{"formula": "monoclinic Ca3HoSb3", "sg": "Cc", "xc": "r2SCAN+rVV10", "first-neighbor distance r(Ho–Sb) [Å]": 3.06, "first-neighbor distance r(Ca–Sb) [Å]": 3.11}
{"formula": "triclinic Sr2(Se2O5)(SeO3)", "sg": "P-1", "xc": "DFT (r2SCAN)", "first-neighbor distance r(Se–O) [Å]": 1.64, "first-neighbor distance r(Sr–O) [Å]": 2.46}
{"formula": "monoclinic Hf6RhIr5", "sg": "C2/m", "xc": "DFT (r2SCAN)", "first-neighbor distance r(Hf–Ir) [Å]": 2.71, "first-neighbor distance r(Hf–Rh) [Å]": 2.72}
{"formula": "rhombohedral PuAm6O12", "sg": "R-3", "xc": "r2SCAN+U", "first-neighbor distance r(Pu–O) [Å]": 2.23, "first-neighbor distance r(Am–O) [Å]": 2.27}
{"formula": "orthorhombic Ti5VIr4", "sg": "Pmma", "xc": "DFT (r2SCAN)", "first-neighbor distance r(Ti–Ir) [Å]": 2.63, "first-neighbor distance r(Ti–V) [Å]": 2.68}
{"formula": "orthorhombic TmPdAs", "sg": "Pnma", "xc": "DFT (r2SCAN)", "first-neighbor distance r(Pd–As) [Å]": 2.59, "first-neighbor distance r(Tm–As) [Å]": 2.86}
{"formula": "orthorhombic ordered LaGa1.5Al2.5", "sg": "Ibam", "xc": "DFT (r2SCAN)", "first-neighbor distance r(Ga–Al) [Å]": 2.53, "first-neighbor distance r(La–Ga) [Å]": 3.29}
{"formula": "monoclinic Sc3Ni2Cu2", "sg": "C2/m", "xc": "DFT (r2SCAN)", "d_NN(Ni–Ni) [Å]": 2.34, "first-neighbor distance r(Sc–Ni) [Å]": 2.52, "first-neighbor distance r(Ni–Cu) [Å]": 2.54}
{"formula": "MgHf2N3", "sg": "Pnma", "xc": "DFT (r2SCAN)", "first-neighbor distance r(Hf–N) [Å]": 2.21, "first-neighbor distance r(Mg–N) [Å]": 2.22}
{"formula": "SrCa3Zn8", "sg": "R3m", "xc": "DFT (r2SCAN)", "d_NN(Zn–Zn) [Å]": 2.74, "first-neighbor distance r(Ca–Zn) [Å]": 3.20, "first-neighbor distance r(Sr–Zn) [Å]": 3.27}
{"formula": "HfZr", "sg": "Pmma", "xc": "DFT (r2SCAN)", "d_NN(Hf–Hf) [Å]": 3.15, "first-neighbor distance r(Hf–Zr) [Å]": 3.15}
{"formula": "rhombohedral CsBiMn2I8", "sg": "R-3", "xc": "r2SCAN+U+rVV10", "first-neighbor distance r(Mn–I) [Å]": 2.63, "first-neighbor distance r(Bi–I) [Å]": 3.08, "first-neighbor distance r(Cs–I) [Å]": 4.20}